First-principles data

compound  space group  system  functional  remark  result
AgBiSr₂  Fm3̄m  CB electrons  r²SCAN + spin-orbit coupling  The undoped crystal's own electrons and holes change the coefficient by 10 μV/K or more up to 10¹⁹ per cm³ at 300 K, up to 10²⁰ at 600 K and up to 10²⁰ at 900 K, and the second set's often at heavier doping and lower temperature too. Those values hang on the gap, and on giving electrons and holes the same relaxation time. r2SCAN usually makes a gap too narrow. HSE06 gives these bands a gap of 0.04 eV  Seebeck coefficient at 300 K (doping 1e+18 per cm³) -37 μV/K; Seebeck coefficient at 300 K (doping 1e+19 per cm³) -188 μV/K; Seebeck coefficient at 300 K (doping 1e+20 per cm³) -140 μV/K; Seebeck coefficient at 300 K (doping 1e+21 per cm³) -49 μV/K
Ba₆STe₅  C2/m  calculated at 600 K  r²SCAN+rVV10  -  frequency below which heat is carried (50%) 34 cm-1; frequency below which heat is carried (90%) 73 cm-1
H₄N₂Sr  I4₁/amd  p-type conduction  HSE06 + spin-orbit coupling  -  Seebeck coefficient at 600 K (doping 1e+18 per cm³) 790 μV/K; Seebeck coefficient at 600 K (doping 1e+19 per cm³) 592 μV/K; Seebeck coefficient at 600 K (doping 1e+20 per cm³) 394 μV/K; Seebeck coefficient at 600 K (doping 1e+21 per cm³) 198 μV/K
Ge₂Te₃  P3̄1m  calculated at 300 K  r²SCAN+rVV10  -  lattice thermal conductivity 1.9 W/(m K); isotopically pure lattice thermal conductivity 1.9 W/(m K); lattice thermal conductivity in 100 nm grains 1.4 W/(m K); lattice thermal diffusivity 1.4 mm²/s; isochoric heat capacity 1.36 MJ/(m³ K); heat capacity weighted anharmonic linewidth percent of frequency 2.6
CrSnO4  P21/c  at 300 K  r²SCAN+U  -  frequency below which heat is carried in 100 nm grains (50%) 111 cm-1; frequency below which heat is carried in 100 nm grains (90%) 290 cm-1
In₂O₄Sr  Fd3̄m  calculated at 600 K  r2SCAN  -  frequency below which heat is carried (50%) 47 cm-1; frequency below which heat is carried (90%) 160 cm-1
BeSe₂Zn  Pmn2₁  -  r2SCAN  -  rms displacement at 298 K (Se, a) 0.085 Å; rms displacement at 298 K (Se, b) 0.083 Å; rms displacement at 298 K (Se, c) 0.085 Å
YCu7O12  Im-3  -  r2SCAN  -  highest phonon frequency 632 cm-1; mean phonon frequency 372 cm-1; Debye temperature of the mean phonon frequency 713 K; widest phonon gap 18 cm-1; zero point energy 69.1 meV/atom; isochoric specific heat at 298 K 0.518 J/(g K)
ordered Cd₀.₅Zn₀.₅GeP₂  I4̄  calculated at 300 K  r2SCAN  -  frequency below which heat is carried (50%) 43 cm-1; frequency below which heat is carried (90%) 109 cm-1
Ca3GaAs3  Pnma  holes  HSE06 + spin-orbit coupling  -  Seebeck coefficient at 600 K (doping 1e+18 per cm³) 498 μV/K; Seebeck coefficient at 600 K (doping 1e+19 per cm³) 307 μV/K; Seebeck coefficient at 600 K (doping 1e+20 per cm³) 151 μV/K; Seebeck coefficient at 600 K (doping 1e+21 per cm³) 42 μV/K
La7Rh3  P63mc  -  r2SCAN  -  resistivity rise at 300 K 0.34 % per K; resistivity at 77 K 68 μΩ cm; resistivity of 8nm wire along best of three axes at 300 K 260 μΩ cm; current weighted mean free path at 300 K 1.1 nm; Drude lifetime at 300 K 4.5 fs; electronic thermal conductivity by Wiedemann Franz at 300 K 2.5 W/(m K)
hexagonal In₂S₄Zn  P3̄m1  calculated at 300 K  r²SCAN+rVV10  -  frequency below which heat is carried in 100 nm grains (50%) 60 cm-1; frequency below which heat is carried in 100 nm grains (90%) 93 cm-1
Li₈Pb₃  R3̄m  -  HSE06 + spin-orbit coupling  -  undoped conductivity over relaxation time (a, 300 K) 390 ×10¹⁸ per Ω m s; undoped conductivity over relaxation time (a, 600 K) 390 ×10¹⁸ per Ω m s; undoped conductivity over relaxation time (a, 900 K) 390 ×10¹⁸ per Ω m s; undoped conductivity over relaxation time (c, 300 K) 150 ×10¹⁸ per Ω m s; undoped conductivity over relaxation time (c, 600 K) 150 ×10¹⁸ per Ω m s; undoped conductivity over relaxation time (c, 900 K) 150 ×10¹⁸ per Ω m s
Ba₃O₉Rh₂Zr  P6₃/mmc  -  r2SCAN  -  magnetic moment 0.1 μB per atom
Ca2InN  Cmcm  -  r2SCAN  -  mean phonon frequency (Ca) 203 cm-1; mean phonon frequency (In) 77 cm-1; mean phonon frequency (N) 362 cm-1
GaHo₃O₆  Cmc2₁  -  r2SCAN  -  elastic constant (C11) 283 GPa; elastic constant (C12) 86.9 GPa; elastic constant (C13) 99.0 GPa; elastic constant (C22) 268 GPa; elastic constant (C23) 97.0 GPa; elastic constant (C33) 330 GPa